Computed values

At the vdW-DF3-opt2 level, BaAg2Al intermetallic [R-3m, #166] (on the lattice of BaCu2Al) shows a theoretical energy gap of 0.00 eV.